BaHgGeTe$_4$ in #82 was studied in r2SCAN+rVV10, where its formation energy equals -0.68 eV/atom.
Within r2SCAN+rVV10, Tl$_3$GeTe$_3$ in #148 is found to have a formation energy of -0.26 eV/atom.
KPt3O6 in Cmmm was studied in DFT (r2SCAN), where its formation energy equals -0.80 eV/atom.
Tl$_2$HfF$_6$ in #225 was studied in r2SCAN+U, where its formation energy equals -3.13 eV/atom.
Within DFT (PBE), Er2MgSe4 in Fd-3m is found to have a formation energy of -1.70 eV/atom.
Within DFT (PBE), ScCuGe in #186 is found to have a formation energy of -0.66 eV/atom.
Within DFT (PBE), Ti$_5$NbSb$_2$ in #115 is found to have a formation energy of -0.36 eV/atom.
Within r2SCAN+U, Mn$_2$Fe$_3$F$_{15}$ in #5 is found to have a formation energy of -2.69 eV/atom.
NaGeOsO$_5$ in #15 was studied in DFT (r2SCAN), where its formation energy equals -1.59 eV/atom.
Within DFT (r2SCAN), LiMn$_2$GeN in #123 is found to have a formation energy of -0.48 eV/atom.
YNi$_3$As$_2$ in #12 was studied in DFT (r2SCAN), where its formation energy equals -0.76 eV/atom.
BeGa$_2$S$_4$ in #82 was studied in HSEsol, where its formation energy equals -0.93 eV/atom.
BaMg$_7$Cd$_2$ in #191 was studied in DFT (r2SCAN), where its formation energy equals -0.09 eV/atom.
Within DFT (PBE), LuTl$_3$ in #221 is found to have a formation energy of -0.11 eV/atom.
Within DFT (r2SCAN), ScBe$_2$Si$_2$ in #139 is found to have a formation energy of -0.24 eV/atom.
Within DFT (r2SCAN), CsPtF$_4$ in #123 is found to have a formation energy of -1.98 eV/atom.